{"formula": "CNbRu3", "sg": "Pm-3m", "xc": "r²SCAN", "V/N [A^3/atom]": 13.1}
{"formula": "Re2TaTi", "sg": "R-3m", "xc": "GGA-PBEsol", "ΔH_f [eV atom⁻¹]": -0.43}